DFT results

transition-state theory on optB88-vdW//r²SCAN+rVV10 predicts that the reaction [C3H7O]* + HfCl4 → Cl* + [C3H7O]HfCl3 at a full inhibitor layer of isopropanol (bound by iPrOH + OH* → C3H7O* + H2O; 5.0 per nm²) on amorphous HfO2 with 6.7 OH/nm² (1.19 nm² cell, gas at 10 Pa) (remark: not checked against measurements; from a constrained structure, not a true saddle; one patch of a glass that a learned potential made; other bonds change too; the top may be a constrained point on the way into the layer; with estimated vibrations) has an Arrhenius activation energy of the reaction from the adsorbed state at 250 °C of 1.04 eV, a common logarithm of the forward reaction rate coefficient (per second, from the adsorbed state) at 250 °C of 1.6, a decadic logarithm of the reverse reaction rate constant, k in s⁻¹, at 250 °C of 1.3 and a log10 of the probability of reaction per gas-surface collision at 250 °C of -10.1.